Calculated properties

Boltzmann equation in PET-OMat, on a structure that the potential relaxed and DFT didn't run on Cu2SeO4 (P213), temperature: 300 finished: wave-like tunneling fraction of κL at 300 K from the Boltzmann transport equation with a machine learning potential = 39.85 %, 4-phonon scattering normalised by total scattering for heat-transporting modes at 300 K (phonon Boltzmann equation, MLFF) = 13.4 %, κ-weighted median phonon MFP (MLIP, BTE, 300 K) = 15.3 nm, lattice contribution to the a-axis thermal conductivity at 300 K (MLFF + BTE) = 0.97 W/(m K), κL along b at 300 K (BTE, MLIP) = 0.97 W/(m K), lattice thermal conductivity along [001] at 300 K obtained by solving the BTE with MLIP force constants = 0.97 W/(m K)
Boltzmann equation in PET-MAD, on a structure that the potential relaxed and DFT didn't run on Pb₂TiO₆ (Pbcn), temperature: 300, grain: 50 finished: wave-like tunneling fraction of κL at 300 K from the Boltzmann transport equation with a machine learning potential = 11.85 %, 4-phonon scattering normalised by total scattering for heat-transporting modes at 300 K (phonon Boltzmann equation, MLFF) = 5.0 %, κ-weighted median phonon MFP (MLIP, BTE, 300 K) = 33.4 nm, lattice contribution to the a-axis thermal conductivity at 300 K (MLFF + BTE) = 4.85 W/(m K), κL along b at 300 K (BTE, MLIP) = 3.21 W/(m K), lattice thermal conductivity along [001] at 300 K obtained by solving the BTE with MLIP force constants = 4.95 W/(m K)
Boltzmann equation in PET-MAD, on a structure that the potential relaxed and DFT didn't run on ScGa2O4 (C2/m), temperature: 300 finished: wave-like tunneling fraction of κL at 300 K from the Boltzmann transport equation with a machine learning potential = 1.55 %, 4-phonon scattering normalised by total scattering for heat-transporting modes at 300 K (phonon Boltzmann equation, MLFF) = 4.1 %, κ-weighted median phonon MFP (MLIP, BTE, 300 K) = 85.1 nm, lattice contribution to the a-axis thermal conductivity at 300 K (MLFF + BTE) = 9.83 W/(m K), κL along b at 300 K (BTE, MLIP) = 31.14 W/(m K), lattice thermal conductivity along [001] at 300 K obtained by solving the BTE with MLIP force constants = 10.63 W/(m K)
Boltzmann equation in PET-MAD, on a structure that the potential relaxed and DFT didn't run on Lu₆MoO₁₂ (R3̄), temperature: 300 finished: wave-like tunneling fraction of κL at 300 K from the Boltzmann transport equation with a machine learning potential = 18.00 %, 4-phonon scattering normalised by total scattering for heat-transporting modes at 300 K (phonon Boltzmann equation, MLFF) = 14.0 %, κ-weighted median phonon MFP (MLIP, BTE, 300 K) = 17.1 nm, lattice contribution to the a-axis thermal conductivity at 300 K (MLFF + BTE) = 2.32 W/(m K), κL along b at 300 K (BTE, MLIP) = 2.32 W/(m K), lattice thermal conductivity along [001] at 300 K obtained by solving the BTE with MLIP force constants = 3.94 W/(m K)
Boltzmann equation in PET-MAD, on a structure that the potential relaxed and DFT didn't run on Ba₃SrGa₄Al₂O₁₂Te (Cm), temperature: 300 finished: wave-like tunneling fraction of κL at 300 K from the Boltzmann transport equation with a machine learning potential = 30.01 %, 4-phonon scattering normalised by total scattering for heat-transporting modes at 300 K (phonon Boltzmann equation, MLFF) = 13.7 %, κ-weighted median phonon MFP (MLIP, BTE, 300 K) = 8.9 nm, lattice contribution to the a-axis thermal conductivity at 300 K (MLFF + BTE) = 1.20 W/(m K), κL along b at 300 K (BTE, MLIP) = 1.00 W/(m K), lattice thermal conductivity along [001] at 300 K obtained by solving the BTE with MLIP force constants = 1.01 W/(m K)
Boltzmann equation in PET-OMat, on a structure that the potential relaxed and DFT didn't run on CaV₂O₅ (Pmmn), temperature: 300 finished: wave-like tunneling fraction of κL at 300 K from the Boltzmann transport equation with a machine learning potential = 7.36 %, 4-phonon scattering normalised by total scattering for heat-transporting modes at 300 K (phonon Boltzmann equation, MLFF) = 9.1 %, κ-weighted median phonon MFP (MLIP, BTE, 300 K) = 6.8 nm, lattice contribution to the a-axis thermal conductivity at 300 K (MLFF + BTE) = 4.19 W/(m K), κL along b at 300 K (BTE, MLIP) = 5.02 W/(m K), lattice thermal conductivity along [001] at 300 K obtained by solving the BTE with MLIP force constants = 2.78 W/(m K)
Boltzmann equation in PET-MAD, on a structure that the potential relaxed and DFT didn't run on HfTiNi₂InBi (I4̄), temperature: 300 finished: wave-like tunneling fraction of κL at 300 K from the Boltzmann transport equation with a machine learning potential = 2.00 %, 4-phonon scattering normalised by total scattering for heat-transporting modes at 300 K (phonon Boltzmann equation, MLFF) = 6.0 %, κ-weighted median phonon MFP (MLIP, BTE, 300 K) = 44.1 nm, lattice contribution to the a-axis thermal conductivity at 300 K (MLFF + BTE) = 8.63 W/(m K), κL along b at 300 K (BTE, MLIP) = 8.63 W/(m K), lattice thermal conductivity along [001] at 300 K obtained by solving the BTE with MLIP force constants = 6.50 W/(m K)
Boltzmann equation in PET-MAD, on a structure that the potential relaxed and DFT didn't run on K₃Ag₂GaSe₄ (P2₁/c), temperature: 300 finished: wave-like tunneling fraction of κL at 300 K from the Boltzmann transport equation with a machine learning potential = 50.37 %, 4-phonon scattering normalised by total scattering for heat-transporting modes at 300 K (phonon Boltzmann equation, MLFF) = 17.2 %, κ-weighted median phonon MFP (MLIP, BTE, 300 K) = 7.3 nm, lattice contribution to the a-axis thermal conductivity at 300 K (MLFF + BTE) = 0.31 W/(m K), κL along b at 300 K (BTE, MLIP) = 0.40 W/(m K), lattice thermal conductivity along [001] at 300 K obtained by solving the BTE with MLIP force constants = 0.30 W/(m K)
Boltzmann equation in PET-MAD, on a structure that the potential relaxed and DFT didn't run on Bi₂Si₂O₇ (P2₁/c), temperature: 300 finished: wave-like tunneling fraction of κL at 300 K from the Boltzmann transport equation with a machine learning potential = 54.25 %, 4-phonon scattering normalised by total scattering for heat-transporting modes at 300 K (phonon Boltzmann equation, MLFF) = 14.1 %, κ-weighted median phonon MFP (MLIP, BTE, 300 K) = 1.6 nm, lattice contribution to the a-axis thermal conductivity at 300 K (MLFF + BTE) = 0.86 W/(m K), κL along b at 300 K (BTE, MLIP) = 0.87 W/(m K), lattice thermal conductivity along [001] at 300 K obtained by solving the BTE with MLIP force constants = 0.94 W/(m K)
Boltzmann equation in PET-MAD, on a structure that the potential relaxed and DFT didn't run on LaMg₂NbN₄ (P3₁21), temperature: 300 finished: wave-like tunneling fraction of κL at 300 K from the Boltzmann transport equation with a machine learning potential = 19.39 %, 4-phonon scattering normalised by total scattering for heat-transporting modes at 300 K (phonon Boltzmann equation, MLFF) = 5.1 %, κ-weighted median phonon MFP (MLIP, BTE, 300 K) = 28.6 nm, lattice contribution to the a-axis thermal conductivity at 300 K (MLFF + BTE) = 2.17 W/(m K), κL along b at 300 K (BTE, MLIP) = 2.17 W/(m K), lattice thermal conductivity along [001] at 300 K obtained by solving the BTE with MLIP force constants = 2.91 W/(m K)
Boltzmann equation in PET-MAD, on a structure that the potential relaxed and DFT didn't run on BiCuO₂ (Pbca), temperature: 300 finished: wave-like tunneling fraction of κL at 300 K from the Boltzmann transport equation with a machine learning potential = 11.96 %, 4-phonon scattering normalised by total scattering for heat-transporting modes at 300 K (phonon Boltzmann equation, MLFF) = 9.1 %, κ-weighted median phonon MFP (MLIP, BTE, 300 K) = 11.3 nm, lattice contribution to the a-axis thermal conductivity at 300 K (MLFF + BTE) = 1.98 W/(m K), κL along b at 300 K (BTE, MLIP) = 3.96 W/(m K), lattice thermal conductivity along [001] at 300 K obtained by solving the BTE with MLIP force constants = 2.17 W/(m K)
Boltzmann equation in PET-MAD, on a structure that the potential relaxed and DFT didn't run on KNaTaNbO₄ (P3m1), temperature: 300 finished: wave-like tunneling fraction of κL at 300 K from the Boltzmann transport equation with a machine learning potential = 0.52 %, 4-phonon scattering normalised by total scattering for heat-transporting modes at 300 K (phonon Boltzmann equation, MLFF) = 10.1 %, κ-weighted median phonon MFP (MLIP, BTE, 300 K) = 42.5 nm, lattice contribution to the a-axis thermal conductivity at 300 K (MLFF + BTE) = 33.40 W/(m K), κL along b at 300 K (BTE, MLIP) = 33.40 W/(m K), lattice thermal conductivity along [001] at 300 K obtained by solving the BTE with MLIP force constants = 4.41 W/(m K)